Simulation summary

Crystal & Space group & System & Theory & Remark & Result \\
\hline
Ni8Ge & I4/mmm & neutral Ni vacancy (next to 2 Ge and 10 Ni), 27-atom cell, Ge-rich & PET-OMat-S (machine-learned potential) & - & defect formation enthalpy ΔH$_{f}$ 1.02 eV \\
rhombohedral Sc$_{8}$C$_{3}$NS$_{3}$ & No. 166 & - & DFT (r2SCAN) & doubtful: the average over energy may be far from the value at the Fermi level itself, and can even change the other way & near-Fermi-level density of states (DOS, window half-width ≈ 0.4 eV) 0.295 states/eV per atom \\
monoclinic Y$_{4}$AgSeS$_{2}$ & No. 10 & neutral selenium-on-silver antisite defect, 32-atom cell, chemical potentials of the pure elements & MACE-MPA-0 (machine-learned potential) & - & defect formation enthalpy ΔH$_{f}$ -3.41 eV \\
(101)-oriented tetragonal WRu$_{3}$Si$_{2}$ surface & No. 123 & 11.0 Å thick layer & DFT (r2SCAN) & - & near-Fermi-level density of states (DOS, window half-width ≈ 0.2 eV) 0.510 states/eV per atom \\
W3Cr2 & P4/mmm & (001) surface, 7.6 Å film & DFT (PBEsol) & - & electron work function 4.46 eV \\
(110)-oriented cubic RhPdAgIn surface & No. 216 & 6.7 Å thick layer & DFT (PBEsol) & - & near-Fermi-level density of states (DOS, window half-width ≈ 0.2 eV) 0.555 states/eV per atom \\
trigonal MnRh$_{3}$Ga$_{2}$ & No. 164 & neutral gallium vacancy, periodic cell with 36 atoms & AM05 & - & near-Fermi-level density of states (DOS, window half-width ≈ 0.4 eV) 0.499 states/eV per atom; DOS spin polarization near E$_{F}$ 43.88 %; total magnetic moment per cell 25.03 μ_B; maximum local spin moment 3.607 μ_B \\
(100)-oriented orthorhombic Ti$_{3}$In surface & No. 59 & 11.8 Å thick layer & DFT (PBEsol) & - & electron work function 4.35 eV \\
tetragonal TiV$_{2}$ & No. 139 & - & hybrid DFT (HSE06) & - & near-Fermi-level density of states (DOS, window half-width ≈ 0.2 eV) 0.993 states/eV per atom; mean carrier speed at the Fermi energy 3.663 10⁵ m/s \\
HfSbSe4 & C2/m & neutral Sb-on-Hf antisite, 36-atom cell & r²SCAN+D3(BJ)-ATM & - & near-Fermi-level density of states (DOS, window half-width ≈ 0.4 eV) 0.315 states/eV per atom \\
B-V2O5 & C2/c & Sn substituting for V, 1 in 12 & DFT (r2SCAN) & - & lattice constant a 12.01 Å; lattice parameter b 4.657 Å; c-axis lattice parameter 5.370 Å; average distance from the dopant site to its 3 nearest neighbors 2.007 Å; change in average atomic volume 2.309 % \\
NbIr8 & I4/mmm & (110) surface, 11.6 Å film & DFT (LDA) & - & electron work function 5.24 eV \\